DFT results

Crystal & System & Method & Remark & Result \\
\hline
reaction Ru(C2H5)Cp(CO)2* → Ru(CH3CH)Cp(CO)2* + H* on Ru(10-11) & - & harmonic transition-state theory on r2SCAN+rVV10//rev-vdW-DF2 & the same calculation in rev-vdW-DF2 missed its lab check on barriers; the barrier may be far too high, as the path may not begin at the reactant's lowest pose & log10 of the forward rate constant in s⁻¹ (200 °C) 7.9; log10 of the forward rate constant in s⁻¹ (300 °C) 8.9; log10 of the forward rate constant in s⁻¹ (400 °C) 9.7; log10 of the reaction probability per collision from the gas (300 °C) 0.0 \\
the reaction cyclo[CH(SiI)CHCHCHCH]* → (Cp)* + SiI* on Ni/Si-terminated NiSi(010) (axes b < a < c) & - & harmonic transition-state theory on r2SCAN+rVV10//rev-vdW-DF2 & the same calculation in rev-vdW-DF2 missed its lab check on barriers & log10 of the forward rate constant in s⁻¹ (200 °C) 5.2; log10 of the forward rate constant in s⁻¹ (300 °C) 6.7; log10 of the forward rate constant in s⁻¹ (400 °C) 7.8; log10 of the backward rate constant in s⁻¹ (300 °C, per site at unit coverages) 4.3 \\
migration of the cyclo[C(CH2CH2)CHCHCHCH] ligand from Ir(cyclo[C(CH2CH2)CHCHCHCH])(cod)* onto the Ir(100) surface, leaving Ir(cod)* & cod: 1,5-cyclooctadiene & harmonic transition-state theory on RPBE//rev-vdW-DF2 & an adsorbate's ring lies on the surface, and has nearly left its metal; close to its periodic image, so may depend on the cell's size; the barrier may be far too high, as the path may not begin at the reactant's lowest pose; no saddle, as the path falls straight to the products & log10 of the forward rate constant in s⁻¹ (200 °C) 10.6; log10 of the forward rate constant in s⁻¹ (300 °C) 10.9; log10 of the forward rate constant in s⁻¹ (400 °C) 11.2 \\
reaction MoH2(EtCp)2* → MoH2(EtCp)* + (EtCp)* on Mo(110) & - & harmonic transition-state theory on optB88-vdW//rev-vdW-DF2 & the same calculation in rev-vdW-DF2 missed its lab check on barriers; an adsorbate's ring lies on the surface, and has nearly left its metal; it probably has a faster way to split & log10 of the forward rate constant in s⁻¹ (200 °C) 9.7; log10 of the forward rate constant in s⁻¹ (300 °C) 10.2; log10 of the forward rate constant in s⁻¹ (400 °C) 10.6 \\